DFT results

Task: estimate the r²SCAN result for USbS in P4/nmm.
Answer: magnetic moment 1.0 μ_B/atom

Task: estimate the HSE result for Ga2Tl3Na3N6 in P-6 (in the Na3In3Ga2N6 lattice).
Answer: calculated band gap 0.0 eV

Q: What does r²SCAN give for FeP4 in C2221?
A: The ΔHf is -0.3 eV per atom.

Task: estimate the r²SCAN result for CuNa2SbS4 in Pmm2.
Answer: magnetic moment 0.1 μ_B/atom

Task: estimate the r²SCAN result for a sheet of WSeTe.
Answer: vacuum work function 4.5 eV

Q: What does HSE give for CdSiSbAs in I212121?
A: The calculated lowest direct band-gap energy E_dir is 0.812 eV.

Q: What does SevenNet-0 (machine-learned potential) give for Ga6P2AsSb3 in P3m1?
A: The ΔHf is -0.2 eV per atom.

Q: What does r²SCAN give for AlGa3P3As in Pmm2?
A: The volume per atom is 21 Å^3/atom.